## Al2CuPt in #164
AM05 results
D(E) averaged from about 0.2 eV below to about 0.2 eV above E_F: 0.396 states/eV per atom
mean carrier speed at the Fermi energy: 8.631 10⁵ m/s

## Zr2Hf2C3N in #160, uniaxially strained by +1% along [0001]
PBEsol results
D(E) averaged from about 0.2 eV below to about 0.2 eV above E_F: 0.165 states/eV per atom
elastic strain energy: 1.570 meV per atom
axial stress under uniaxial loading (tensile positive): 4.258 GPa

## Cd3PSb in #156, pressurized to 2 GPa
PBEsol results
D(E) averaged from about 0.2 eV below to about 0.2 eV above E_F: 0.273 states/eV per atom

## VNaKF6 in #216, -2% isotropic strain within the (001) plane
PBEsol results
D(E) averaged from about 0.2 eV below to about 0.2 eV above E_F: 0.810 states/eV per atom
spin polarization near the Fermi level: 100 %
maximum spin magnetic moment on a single atom: 0.943 Bohr magnetons
elastic strain energy: 4.165 meV per atom
half-trace of the in-plane stress tensor (compression negative): -2.057 GPa

## η2-CuAl
PBE results
D(E) averaged from about 0.2 eV below to about 0.2 eV above E_F: 0.216 states/eV per atom

## ordered W0.5Mo0.5Ru3 in #187, +3% equibiaxial strain in (0001), other strain components zero
r2SCAN+SOC results
D(E) averaged from about 0.2 eV below to about 0.2 eV above E_F: 1.047 states/eV per atom

## PbSnSe3, sheet, +2.4% uniaxial strain in its plane, at right angles to a shortest lattice vector, other dimensions held
PBE results
D(E) averaged from about 0.2 eV below to about 0.2 eV above E_F: 0.341 states/eV per atom

## TiZrSe3Te, nanosheet
r2SCAN results
remark: doubtful
D(E) averaged from about 0.2 eV below to about 0.2 eV above E_F: 0.204 states/eV per atom